Computed values

neutral H atom interacting with a neutral Ga atom in vacuum, collision treated classically, repulsive wall only, lowest state found, as a function of relative translational energy
functional: scalar-relativistic ωB97M-V
remark: not checked against measurements
transport cross section at 100 eV: 0.807 Å²
transport cross section at 300 eV: 0.359 Å²
transport cross section at 1000 eV: 0.130 Å²
transport cross section at 3000 eV: 0.0403 Å²

neutral H atom interacting with a neutral S atom in vacuum, collision treated classically, repulsive wall only, lowest state found, as a function of relative translational energy
functional: scalar-relativistic CCSD(T)
remark: not checked against measurements
transport cross section at 100 eV: 0.737 Å²
transport cross section at 300 eV: 0.285 Å²
transport cross section at 1000 eV: 0.0786 Å²
transport cross section at 3000 eV: 0.0201 Å²

free pair of neutral sodium atoms, collision treated classically, repulsive wall only, lowest state found, as a function of relative translational energy
functional: scalar-relativistic PBE0
remark: not checked against measurements
transport cross section at 100 eV: 2.30 Å²
transport cross section at 300 eV: 1.16 Å²
transport cross section at 1000 eV: 0.467 Å²
transport cross section at 3000 eV: 0.186 Å²

an isolated pair of neutral F and Mn atoms, lowest electronic state found, classical scattering by the repulsive part of the potential, by centre-of-mass energy
functional: scalar-relativistic ωB97M-V
remark: not checked against measurements
transport cross section at 100 eV: 2.19 Å²
transport cross section at 300 eV: 1.24 Å²
transport cross section at 1000 eV: 0.619 Å²
transport cross section at 3000 eV: 0.272 Å²

free pair of neutral titanium atoms, collision treated classically, repulsive wall only, lowest state found, as a function of relative translational energy
functional: scalar-relativistic r2SCAN
remark: not checked against measurements
transport cross section at 100 eV: 3.05 Å²
transport cross section at 300 eV: 1.83 Å²
transport cross section at 1000 eV: 0.971 Å²
transport cross section at 3000 eV: 0.460 Å²

neutral P atom interacting with a neutral La atom in vacuum, collision treated classically, repulsive wall only, lowest state found, as a function of relative translational energy
functional: scalar-relativistic LDA
remark: not checked against measurements
transport cross section at 100 eV: 4.51 Å²
transport cross section at 300 eV: 2.67 Å²
transport cross section at 1000 eV: 1.31 Å²
transport cross section at 3000 eV: 0.629 Å²

an isolated pair of neutral Se and Rb atoms, lowest electronic state found, classical scattering by the repulsive part of the potential, by centre-of-mass energy
functional: scalar-relativistic MP2
remark: not checked against measurements
transport cross section at 100 eV: 4.68 Å²
transport cross section at 300 eV: 2.81 Å²
transport cross section at 1000 eV: 1.47 Å²
transport cross section at 3000 eV: 0.775 Å²

free pair of neutral silver atoms, collision treated classically, repulsive wall only, lowest state found, as a function of relative translational energy
functional: scalar-relativistic r2SCAN
remark: not checked against measurements
transport cross section at 100 eV: 5.25 Å²
transport cross section at 300 eV: 3.37 Å²
transport cross section at 1000 eV: 1.88 Å²
transport cross section at 3000 eV: 1.04 Å²

neutral Ne atom interacting with a neutral Al atom in vacuum, collision treated classically, repulsive wall only, lowest state found, as a function of relative translational energy
functional: scalar-relativistic ωB97M-V
remark: not checked against measurements
transport cross section at 100 eV: 2.23 Å²
transport cross section at 300 eV: 1.23 Å²
transport cross section at 1000 eV: 0.492 Å²
transport cross section at 3000 eV: 0.196 Å²

neutral Al atom interacting with a neutral Kr atom in vacuum, collision treated classically, repulsive wall only, lowest state found, as a function of relative translational energy
functional: scalar-relativistic r2SCAN
remark: not checked against measurements
transport cross section at 100 eV: 3.79 Å²
transport cross section at 300 eV: 2.06 Å²
transport cross section at 1000 eV: 1.00 Å²
transport cross section at 3000 eV: 0.457 Å²

neutral Kr atom interacting with a neutral Sn atom in vacuum, collision treated classically, repulsive wall only, lowest state found, as a function of relative translational energy
functional: scalar-relativistic ωB97M-V
remark: not checked against measurements
transport cross section at 100 eV: 5.25 Å²
transport cross section at 300 eV: 3.22 Å²
transport cross section at 1000 eV: 1.79 Å²
transport cross section at 3000 eV: 0.932 Å²

neutral Y atom interacting with a neutral Tc atom in vacuum, collision treated classically, repulsive wall only, lowest state found, as a function of relative translational energy
functional: scalar-relativistic LDA
remark: not checked against measurements
transport cross section at 100 eV: 4.42 Å²
transport cross section at 300 eV: 2.97 Å²
transport cross section at 1000 eV: 1.70 Å²
transport cross section at 3000 eV: 0.887 Å²